Computed values

## Zr₂AtBr₅ [#38]
r2SCAN+rVV10 results
electron density of states mass: 2.6 m_e
effective density of conduction states at 300 K: 1.1e+20 per cm³
distance to the next conduction band: 0.21 eV
hole mass: 0.27 m_e
hole density of states mass: 2.2 m_e
effective density of valence states at 300 K: 8.1e+19 per cm³

## FrMgAuS₂ [#67]
r2SCAN+rVV10 results
electron density of states mass: 0.45 m_e
effective density of conduction states at 300 K: 7.5e+18 per cm³
distance to the next conduction band: 0.52 eV
hole mass: 0.58 m_e
hole density of states mass: 1.6 m_e
effective density of valence states at 300 K: 4.9e+19 per cm³